{"compound": "9R-BaO3Ru", "space_group": "R-3m, #166", "system": "+2% biaxial strain in the (0001) plane, other dimensions held", "method": "r2SCAN", "mean nearest-neighbour distance [angstrom]": 2.191, "shortest Ru nearest-neighbour distance [angstrom]": 1.999, "d_max from Ru to its first coordination shell [angstrom]": 2.011}
{"compound": "In2Se3Zr", "space_group": "P21/m, #11", "system": "+2.4% biaxial strain in the (010) plane, other dimensions held", "method": "r2SCAN+rVV10", "mean nearest-neighbour distance [angstrom]": 2.775, "shortest In nearest-neighbour distance [angstrom]": 2.950, "d_max from In to its first coordination shell [angstrom]": 3.712}
{"compound": "MoO12Te3", "space_group": "Pmmm, #47", "system": "on the lattice of W3MoO12", "method": "r2SCAN", "mean nearest-neighbour distance [angstrom]": 1.900, "average distance from the Te site to its 6 nearest neighbors [angstrom]": 1.902}
{"compound": "AgLi3Sc4Se8", "space_group": "P-3m1, #164", "system": "on the lattice of Li3AgLu4Se8", "method": "PBEsol", "mean nearest-neighbour distance [angstrom]": 2.760, "average distance from the Sc site to its 6 nearest neighbors [angstrom]": 2.732}
{"compound": "La2MgO4", "space_group": "Cmce, #64", "system": "on the lattice of MgIn2O4", "method": "HSE06", "mean nearest-neighbour distance [angstrom]": 2.030, "average distance from the La site to its 4 nearest neighbors [angstrom]": 2.372}
{"compound": "AlGa5N3P3", "space_group": "P3m1, #156", "system": "on the lattice of Ga5AlN3As3", "method": "r2SCAN", "mean nearest-neighbour distance [angstrom]": 2.109, "average distance from the P site to its 4 nearest neighbors [angstrom]": 2.325}
{"compound": "AgAuPd8", "space_group": "P2/m, #10", "system": "on the lattice of Cu8AgAu", "method": "r2SCAN", "mean nearest-neighbour distance [angstrom]": 2.585, "average distance from the Pd site to its 12 nearest neighbors [angstrom]": 2.629}
{"compound": "Bi2NbO8Ta", "space_group": "P2/c, #13", "system": "on the lattice of Bi2TaVO8", "method": "r2SCAN", "mean nearest-neighbour distance [angstrom]": 1.921, "average distance from the Nb site to its 4 nearest neighbors [angstrom]": 1.836}
{"compound": "GaAlSe2", "space_group": "P-6m2", "system": "on the lattice of GaAlTe2", "method": "r2SCAN+D3(BJ)", "mean nearest-neighbour distance [angstrom]": 2.532, "average distance from the Se site to its 3 nearest neighbors [angstrom]": 2.558}
{"compound": "BaBiN3", "space_group": "Pm-3m", "system": "on the lattice of BaBiO3", "method": "r2SCAN", "mean nearest-neighbour distance [angstrom]": 2.366, "average distance from the N site to its 2 nearest neighbors [angstrom]": 2.185}
{"compound": "SeY", "space_group": "Pm-3m, #221", "method": "PBEsol", "remark": "doubtful", "mean nearest-neighbour distance [angstrom]": 3.030}
{"compound": "NbRu", "space_group": "Pm-3m, #221", "system": "on the lattice of VRu", "method": "r2SCAN", "mean nearest-neighbour distance [angstrom]": 2.590, "average distance from the Nb site to its 8 nearest neighbors [angstrom]": 2.590}
{"compound": "3C-AlN", "system": "+3% shear strain between [110] and [001]", "method": "HSE06", "mean nearest-neighbour distance [angstrom]": 1.878, "shortest N nearest-neighbour distance [angstrom]": 1.878, "d_max from N to its first coordination shell [angstrom]": 1.903}
{"compound": "AsMnPd5", "space_group": "P4/mmm, #123", "system": "spins up-up-down", "method": "PBEsol", "mean nearest-neighbour distance [angstrom]": 2.554}
{"compound": "AgGaS2", "space_group": "Amm2, #38", "system": "on the lattice of AgInS2", "method": "r2SCAN", "mean nearest-neighbour distance [angstrom]": 2.387, "average distance from the Ga site to its 4 nearest neighbors [angstrom]": 2.433}
{"compound": "Mo4Nb", "space_group": "I4/m, #87", "system": "on the lattice of Mo4Cr", "method": "r2SCAN", "mean nearest-neighbour distance [angstrom]": 2.673, "average distance from the Nb site to its 8 nearest neighbors [angstrom]": 2.697}
{"compound": "CdHgMgSe3", "space_group": "P3m1, #156", "system": "on the lattice of MgHgCdS3", "method": "r2SCAN", "mean nearest-neighbour distance [angstrom]": 2.505, "average distance from the Se site to its 4 nearest neighbors [angstrom]": 2.525}
{"compound": "BiCl6Rb", "space_group": "R-3m, #166", "system": "on the lattice of CsBiCl6", "method": "HSE06", "mean nearest-neighbour distance [angstrom]": 2.671, "average distance from the Rb site to its 12 nearest neighbors [angstrom]": 4.031}
{"compound": "Al4Co3Pt", "space_group": "Pmmm, #47", "system": "on the lattice of Ru3PtAl4", "method": "r2SCAN", "mean nearest-neighbour distance [angstrom]": 2.555, "average distance from the Co site to its first coordination shell [angstrom]": 2.717}
{"compound": "GeNb2Pt2Si", "space_group": "Pmc21, #26", "system": "on the lattice of Nb2Ni2GeSi", "method": "r2SCAN", "mean nearest-neighbour distance [angstrom]": 2.391, "average distance from the Pt site to its 4 nearest neighbors [angstrom]": 2.376}
{"compound": "TlCdCrBr6", "space_group": "P312", "system": "on the lattice of TlCdCrCl6", "method": "PBEsol", "mean nearest-neighbour distance [angstrom]": 2.545, "average distance from the Br site to its 2 nearest neighbors [angstrom]": 2.568}
{"compound": "CoRh3S4Sb4", "space_group": "R3, #146", "system": "on the lattice of CoRh3As4S4", "method": "HSE06", "mean nearest-neighbour distance [angstrom]": 2.304, "average distance from the Sb site to its 4 nearest neighbors [angstrom]": 2.454}
{"compound": "Pb5Se4Te4Zn3", "space_group": "Cm, #8", "system": "on the lattice of Zn3Hg5Se4Te4", "method": "r2SCAN", "mean nearest-neighbour distance [angstrom]": 2.602, "average distance from the Pb site to its 4 nearest neighbors [angstrom]": 3.043}
{"compound": "HfS6Sn2", "system": "two-dimensional crystal, +4.8% biaxial strain in its plane", "method": "r2SCAN", "mean nearest-neighbour distance [angstrom]": 2.601, "geometric thickness (center to center of the outermost atoms) [angstrom]": 2.789, "shortest Sn nearest-neighbour distance [angstrom]": 2.609, "d_max from Sn to its first coordination shell [angstrom]": 2.642}
{"compound": "BaMn2F6", "space_group": "P-31m", "system": "spins up-up-down", "method": "PBEsol", "mean nearest-neighbour distance [angstrom]": 2.164}
{"compound": "Co3Ti2Zn", "space_group": "P-3m1, #164", "system": "on the lattice of Mn2Co3Zn", "method": "r2SCAN", "mean nearest-neighbour distance [angstrom]": 2.431, "average distance from the Ti site to its first coordination shell [angstrom]": 2.624}
{"compound": "Cr2B3", "space_group": "Cmcm", "system": "+1% uniaxial strain along [010], other dimensions held", "method": "r2SCAN", "mean nearest-neighbour distance [angstrom]": 1.914, "shortest B nearest-neighbour distance [angstrom]": 1.706, "d_max from B to its first coordination shell [angstrom]": 1.769}
{"compound": "Al5NbTi2", "space_group": "I4/mmm, #139", "system": "+4.5% shear strain between [100] and [001]", "method": "r2SCAN", "mean nearest-neighbour distance [angstrom]": 2.735, "shortest Al nearest-neighbour distance [angstrom]": 2.704, "d_max from Al to its first coordination shell [angstrom]": 2.944}
{"compound": "Ga5In2P6Sb", "space_group": "R3m, #160", "system": "on the lattice of In2Ga5As6Sb", "method": "r2SCAN", "mean nearest-neighbour distance [angstrom]": 2.467, "average distance from the P site to its 4 nearest neighbors [angstrom]": 2.517}
{"compound": "C3Ge4Si5", "space_group": "P3m1, #156", "system": "+1.6% biaxial strain in the (0001) plane, other dimensions held", "method": "r2SCAN", "mean nearest-neighbour distance [angstrom]": 2.087, "shortest C nearest-neighbour distance [angstrom]": 1.894, "d_max from C to its first coordination shell [angstrom]": 2.167}
{"compound": "IrLaO6Sb", "space_group": "P312, #149", "system": "-4.5% biaxial strain in the (0001) plane, other dimensions held", "method": "r2SCAN", "mean nearest-neighbour distance [angstrom]": 2.006, "shortest Sb nearest-neighbour distance [angstrom]": 1.960, "d_max from Sb to its first coordination shell [angstrom]": 1.960}
{"compound": "CuGeO5Sn", "space_group": "C2/c, #15", "system": "on the lattice of CdSnGeO5", "method": "r2SCAN", "mean nearest-neighbour distance [angstrom]": 1.841, "average distance from the Cu site to its 5 nearest neighbors [angstrom]": 2.288}